First-principles data

We ran r2SCAN meta-GGA on In2WO6 (001) [No. 136] (slab thickness = 14.5 Å) and found that its calculated VBM–CBM gap is 1.88 eV.